Relaxed structures from a DFT study of one impact of a neutral 50 eV Ar atom on bare Si(100), with buckled dimers (p(2×2)); on a line that passes 0.80 Å from Si at the top and 1.31 Å from Si 1.4 Å below the top

They can include metastable forms, forms that only their symmetry keeps from distorting, and reference structures, such as a clean host or a free molecule. Many lattices were held, and may come from another functional. Learned potentials proposed many of the starting structures, and made any amorphous part.

A slab after an impact (32 H and 144 Si atoms), relaxed in r2SCAN with the first 64 atoms held:
176
Lattice="10.8715 10.8715 0 -10.8715 10.8715 0 0 0 25.9" pbc="T T F"
H -1.903 3.509 2
H 3.515 3.532 2.007
H -0.791 4.62 2
H 4.622 4.638 2.007
H -4.622 6.233 2.007
H 0.791 6.251 2
H -3.515 7.339 2.007
H 1.903 7.362 2
H -7.338 8.945 2
H 3.533 8.945 2
H -1.92 8.968 2.007
H 8.951 8.968 2.007
H -6.227 10.056 2
H -0.814 10.074 2.007
H 4.644 10.056 2
H 10.057 10.074 2.007
H -10.057 11.669 2.007
H -4.644 11.687 2
H 0.814 11.669 2.007
H 6.227 11.687 2
H -8.951 12.775 2.007
H -3.533 12.798 2
H 1.92 12.775 2.007
H 7.338 12.798 2
H -1.903 14.381 2
H 3.515 14.404 2.007
H -0.791 15.492 2
H 4.621 15.51 2.007
H -4.622 17.105 2.007
H 0.791 17.123 2
H -3.515 18.211 2.007
H 1.903 18.234 2
Si 0 0 2.928
Si -2.718 2.718 2.928
Si 2.718 2.718 2.928
Si -5.436 5.436 2.928
Si 0 5.436 2.928
Si 5.436 5.436 2.928
Si -8.154 8.154 2.928
Si -2.718 8.154 2.928
Si 2.718 8.154 2.928
Si 8.154 8.154 2.928
Si -5.436 10.872 2.928
Si 0 10.872 2.928
Si 5.436 10.872 2.928
Si -2.718 13.589 2.928
Si 2.718 13.589 2.928
Si 0 16.307 2.928
Si -1.359 1.359 4.287
Si -4.077 4.077 4.287
Si 1.359 4.077 4.287
Si -6.795 6.795 4.287
Si -1.359 6.795 4.287
Si 4.077 6.795 4.287
Si -9.513 9.513 4.287
Si -4.077 9.513 4.287
Si 1.359 9.513 4.287
Si 6.795 9.513 4.287
Si -6.795 12.231 4.287
Si -1.359 12.231 4.287
Si 4.077 12.231 4.287
Si -4.077 14.948 4.287
Si 1.359 14.948 4.287
Si -1.359 17.666 4.287
Si -0.004 2.736 5.633
Si -2.771 5.454 5.64
Si 0.009 8.147 5.636
Si -5.441 8.195 5.623
Si -8.163 10.872 5.63
Si 2.721 10.867 5.636
Si 8.141 10.87 5.633
Si -5.419 13.566 5.633
Si 5.424 13.637 5.639
Si -2.699 16.294 5.632
Si 2.679 16.308 5.622
Si 0.003 19.03 5.631
Si 2.726 5.431 5.665
Si 5.439 8.149 5.665
Si -2.691 10.839 5.668
Si 0.029 13.566 5.667
Si -1.37 4.126 6.954
Si -4.154 6.809 7.005
Si 1.351 6.816 7.013
Si -6.822 9.51 6.997
Si -1.333 9.452 7.049
Si 4.052 9.522 7.011
Si -9.501 12.237 6.963
Si -4.063 12.21 6.997
Si 1.417 12.208 7.048
Si 6.751 12.236 6.954
Si -6.761 14.915 6.996
Si -1.34 14.938 6.995
Si 4.069 15.024 7.002
Si -4.044 17.636 6.995
Si 1.365 17.691 6.996
Si -1.36 20.37 6.964
Si -6.144 6.143 8.145
Si -2.675 2.673 8.214
Si -0.022 5.45 8.345
Si -10.841 10.844 8.276
Si -5.437 10.844 8.338
Si 5.42 10.894 8.346
Si -8.114 13.538 8.338
Si -2.701 13.574 8.348
Si -5.376 16.25 8.35
Si 0.028 16.31 8.336
Si -2.663 18.986 8.339
Si -7.98 7.982 8.397
Si -2.7 8.023 8.393
Si 2.7 8.172 8.392
Si 0.061 10.812 8.402
Si 2.85 13.572 8.39
Si -1.342 1.343 9.558
Si 1.369 4.067 9.589
Si 4.109 6.762 9.614
Si -4.092 9.416 9.623
Si -9.472 9.477 9.601
Si 6.806 9.503 9.589
Si 1.455 14.964 9.618
Si -1.331 12.205 9.656
Si -6.749 12.196 9.75
Si -4.028 14.901 9.782
Si -1.32 17.622 9.753
Si -1.362 6.687 9.866
Si 1.38 9.489 9.897
Si 4.182 12.232 9.867
Si -3.705 3.703 9.994
Si 5.546 16.194 10.099
Si -0.054 2.758 10.877
Si 2.741 5.4 10.927
Si 5.472 8.132 10.926
Si -2.712 10.8 10.932
Si 8.113 10.927 10.877
Si 0.074 13.585 10.933
Si -8.196 10.86 11.037
Si 0.017 19.073 11.036
Si -7.612 7.615 11.109
Si -5.413 13.547 11.161
Si -2.674 16.286 11.159
Si -0.008 8.064 11.255
Si -5.297 8.339 11.342
Si 2.806 10.877 11.255
Si 2.539 16.168 11.332
Si -2.526 5.177 11.365
Si 5.693 13.393 11.365
Si 1.278 1.407 12.207
Si -4.471 6.239 12.222
Si 9.468 9.596 12.205
Si 4.637 15.347 12.226
Si 4.131 4.18 12.416
Si 6.692 6.742 12.414
Si -4.069 12.03 12.384
Si -1.155 14.945 12.381
Si 1.396 6.573 12.494
Si -1.592 9.382 12.451
Si 4.299 9.474 12.495
Si 1.488 12.464 12.453
Si -1.066 3.876 12.666
Si 6.996 11.937 12.669
Si -7.63 9.551 12.932
Si 1.331 18.508 12.923
Si 2.101 3.369 13.141
Si 3.462 7.409 13.147
Si 7.505 8.771 13.14
Si -5.273 9.967 13.132
Si -0.616 11.486 13.123
Si 0.913 16.146 13.122
Si -0.17 0.172 13.532
Si -3.647 8.258 13.488
Si -2.179 13.056 13.484
Si 2.622 14.52 13.475
Si -1.892 1.894 13.671
Si 5.027 5.845 13.835
Si 0.597 4.898 13.987
Si 5.973 10.274 13.988
Si -9.418 9.419 14.525
